First-principles data

RbLa2C6O6N6Cl (#176) by r²SCAN => formation energy from the elements -1.4 eV atom⁻¹
MnTi3(PO4)6 (#146) by r2SCAN+U => volume 13 Å³ per atom